Simulation summary

gaseous Al(CH3O)F2 by ωB97X-D3(BJ) → permanent dipole moment 2.13 D
gaseous RhCl(CO)3, name: tricarbonylchlororhodium by ωB97M-V without VV10//ωB97X-D3(BJ) → total dipole moment 3.50 D
isolated Na⁰–Cl⁰ atom pair, lowest state found, positive when the dipole vector (− to +) points toward Cl by scalar-relativistic r2SCAN → dipole at 0.9 Å internuclear separation -1.21 D, dipole at 1 Å internuclear separation -1.30 D, dipole at 1.1 Å internuclear separation -1.79 D, dipole at 1.2 Å internuclear separation -2.74 D, dipole at 1.3 Å internuclear separation -3.97 D, dipole at 1.4 Å internuclear separation -5.10 D
gaseous Ge(NH2)2 by PBE0-D3(BJ) → permanent dipole moment 1.29 D, E_HOMO -7.00 eV, calculated HOMO/LUMO gap, ΔE_H-L 6.24 eV, ZPE 132.8 kJ/mol, S⦵(298 K) 295 J/(mol K), ω of the strongest IR band (harmonic) 308 cm-1
isolated Cl⁰–Pb⁰ atom pair, lowest state found, positive when the dipole vector (− to +) points toward Pb by scalar-relativistic r2SCAN → dipole at 1.3 Å internuclear separation -2.03 D, dipole at 1.4 Å internuclear separation -2.20 D, dipole at 1.5 Å internuclear separation -2.12 D, dipole at 1.6 Å internuclear separation -1.85 D, dipole at 1.8 Å internuclear separation -0.89 D, dipole at 2 Å internuclear separation 0.36 D
an isolated pair of neutral Cr and Rh atoms, lowest electronic state found, positive if the Rh end is positive by scalar-relativistic r2SCAN → dipole at 2 Å internuclear separation -1.02 D
isolated Cu⁰–Ga⁰ atom pair, lowest state found, positive when the dipole vector (− to +) points toward Ga by scalar-relativistic r2SCAN → dipole at 0.6 Å internuclear separation 0.65 D, dipole at 0.7 Å internuclear separation -0.20 D, dipole at 0.8 Å internuclear separation -0.08 D, dipole at 0.9 Å internuclear separation 0.02 D, dipole at 1 Å internuclear separation -0.86 D, dipole at 1.1 Å internuclear separation 0.55 D
gaseous Si(OSiH3)3(NHSiCl2(CH2CH2CH3)) by ωB97X-D3(BJ) → permanent dipole moment 1.46 D
gaseous MoS, name: molybdenum monosulfide by ωB97M-V without VV10//ωB97X-D3(BJ) → total dipole moment 4.69 D
gaseous [TaCl5]2, name: tantalum pentachloride dimer by ωB97M-V without VV10//ωB97X-D3(BJ) → total dipole moment 0.01 D
gaseous Ba(acac)2, acac: acetylacetonato by PBE0-D3(BJ) → permanent dipole moment 0.02 D, E_HOMO -6.23 eV, calculated HOMO/LUMO gap, ΔE_H-L 5.19 eV, ZPE 584.9 kJ/mol, S⦵(298 K) 600 J/(mol K), ω of the strongest IR band (harmonic) 1651 cm-1
gaseous LaCl3(OH2) by PBE0-D3(BJ) → permanent dipole moment 3.15 D, E_HOMO -8.60 eV, calculated HOMO/LUMO gap, ΔE_H-L 6.81 eV, ZPE 71.3 kJ/mol, S⦵(298 K) 420 J/(mol K), ω of the strongest IR band (harmonic) 403 cm-1